Computed values

formula, case, method, remark, result
an O vacancy with added N near the interface of amorphous SiO2 on amorphous InGaZnO4, 3.1 Å into the amorphous InGaZnO4 from interface 2, HSE06, one site in one model; a lower structure may be missing; the passivant doesn't stay bonded at the defect; includes a wider rearrangement of the stack; an unsure charge correction; its depth differs with its charge; not checked against measurements, "passivation reaction energy (negative if exothermic) exchanging atoms with N2 molecules (Fermi level at mid-gap of amorphous InGaZnO4) 0.12 eV; passivation reaction energy (negative if exothermic) from NH3, releasing 3/2 H2 (Fermi level at mid-gap of amorphous InGaZnO4) 1.24 eV"
O vacancy with added N near the amorphous HfO2/amorphous SiO2 interface, 1.5 Å from interface 1 on the amorphous SiO2 side, HISS, one site in one model; not checked against measurements, "passivation reaction energy (negative if exothermic) exchanging atoms with N2 molecules (Fermi level at mid-gap of amorphous HfO2) 0.02 eV; passivation reaction energy (negative if exothermic) from NH3, releasing 3/2 H2 (Fermi level at mid-gap of amorphous HfO2) 1.24 eV"